Crystal; Symmetry; Functional; Remark; Formation energy [eV per atom]
lithium lead oxide (Li6PbO5); I4mm; MACE-MPA-0 (machine-learned potential); -; -1.75
titanium tantalum carbide (Ti5TaC6); C2/m; DFT (PBEsol); -; -0.91
ordered CdS0.125Te0.875; Pmmm; optB88-vdW; -; -0.32
KCdCO3F; P-6m2; DFT (LDA); -; -1.98
silver copper palladium germanide (AgCuPdGe); F-43m; DFT (LDA); doubtful: it includes the strain energy of another functional's geometry; -0.08
titanium iridium cobalt silicide (TiIrCo2Si4); Pm; PW91; -; -0.39
GeBiSbS4; R3m; optB88-vdW; -; -0.13
TmCrTeO6; P-31c; PBE+U; -; -2.55